{"compound": "WPt3", "space_group": "Cm", "system": "(20-1) surface", "method": "r²SCAN", "specific surface energy [J m-2]": 2.5}
{"compound": "Rb2NaAsCl6", "space_group": "No. 225", "method": "r2SCAN+rVV10", "K_0 [GPa]": 26}
{"compound": "Mn31OsN32", "space_group": "No. 221", "method": "r²SCAN", "elastic shear modulus [GPa]": 124, "tensile modulus [GPa]": 309}
{"compound": "Lu2IrO6", "space_group": "No. 136", "method": "r²SCAN", "ΔE_f [eV/atom]": -2.4}